Simulation summary

With AM05, we obtain for TaPdIn (space group No. 63) (remark: doubtful: it includes the strain energy of another functional's geometry) an E_form of -0.17 eV atom⁻¹. Calculations on Sr2Au2AsPO8 (space group No. 38) with DD-RSH-CAM+SOC yield a calculated minimum direct band gap of 5.147 eV. With r2SCAN meta-GGA, we obtain for Ti3MoSi2 (space group No. 123) an E_form of -0.47 eV atom⁻¹. Calculations on RhCd2Zn3 (space group No. 123) with r2SCAN meta-GGA yield an atomic volume of 16.2 Å³/atom.